DFT (r2SCAN) run on trigonal Co2 H2 Li1 (P-3m1) (remark: the magnetic order is undecided) finished: net spin moment = 0.7 μB/atom
DFT (r2SCAN) run on tetragonal Ac1 Ba1 O4 Sb1 (I4mm) finished: net spin moment = 0.0 μB/atom
r²SCAN+rVV10 run on tetragonal Mn1 N1 Rb1 (P4/nmm) finished: net spin moment = 0.0 μB/atom
r²SCAN+U run on cubic Cd1 F6 Fr2 Ni1 (Fm-3m) finished: net spin moment = 0.0 μB/atom
DFT (PBE) run on tetragonal Fe2 P2 U1 (I4/mmm) finished: net spin moment = 0.0 μB/atom
r²SCAN+rVV10 run on tetragonal Ba1 Fe2 Sb2 (I4/mmm) finished: net spin moment = 0.0 μB/atom
r²SCAN+rVV10 run on rhombohedral antimony tritelluride (R-3m) finished: net spin moment = 0.0 μB/atom
r²SCAN+U run on rhombohedral Cl6 Co1 K2 V1 (R-3) finished: net spin moment = 0.6 μB/atom
DFT (r2SCAN) run on Os4Al13 (C2/m) finished: net spin moment = 0.0 μB/atom
DFT (r2SCAN) run on AcPdBi (F-43m) finished: net spin moment = 0.0 μB/atom
r²SCAN+rVV10 run on beta-silver tetraiodocadmate (I-42m) finished: net spin moment = 0.0 μB/atom
DFT (PBE) run on NaCaBi (P63/mmc) finished: net spin moment = 0.0 μB/atom
DFT (PBE) run on orthorhombic Ba2 O11 Sc4 Y2 (Amm2) finished: net spin moment = 0.0 μB/atom
hybrid DFT (HSE06) run on tetragonal B2 Cu1 Li1 Se4 (I-4) finished: net spin moment = 0.0 μB/atom
DFT (r2SCAN) run on monoclinic Pt2 Yb5 (C2/c) finished: net spin moment = 0.0 μB/atom
DFT (r2SCAN) run on CaGdB8 (Cmmm) finished: net spin moment = 0.0 μB/atom
DFT (PBE) run on tetragonal Cr1 Rh2 Sb1 (I4/mmm) finished: net spin moment = 0.0 μB/atom
r²SCAN+rVV10 run on BiAs2Te3I3 (C2/m) finished: net spin moment = 0.0 μB/atom
DFT (r2SCAN) run on hexagonal H1 In1 Ni3 (P63/mmc) finished: net spin moment = 0.0 μB/atom
DFT (PBE) run on B1 beryllium monoxide finished: net spin moment = 0.0 μB/atom
DFT (r2SCAN) run on cubic Ca1 Rh1 Si1 (P213) finished: net spin moment = 0.0 μB/atom
DFT (r2SCAN) run on Ca5Ni9Sn2B2 (P-6m2) finished: net spin moment = 0.0 μB/atom
DFT (r2SCAN) run on Lu2TaNbO8 (P2) finished: net spin moment = 0.0 μB/atom
DFT (PBE) run on tetragonal manganese(IV) fluoride (I4/mmm) finished: net spin moment = 0.6 μB/atom